formula  case  method  remark  Fermi-referenced Rh 3d5/2 XPS binding energy calibrated to a single measured peak [eV]  ΔBE(Rh 3d5/2) vs. the substrate peak [eV]  initial-state component of the Rh 3d5/2 binding energy shift with respect to the substrate line [eV]  core-hole screening contribution to the Rh 3d5/2 BE shift relative to the substrate signal [eV]
clean Rh(111)  surface Rh atom (bonded to 9 Rh, and to C of the adsorbate; 0.1 Å above the adsorbate-free surface's top heavy atom; one of 4 alike) beside the adsorbed product of the step CoCp(CO)2 → Co(C5H5)(CO)* + CO*, coverage = 1.01/nm2  r2SCAN ΔSCF on r2SCAN+rVV10 geometries  its lab check passed, but had no case like this; the product may have lower forms  306.91  -0.31  -0.44  0.13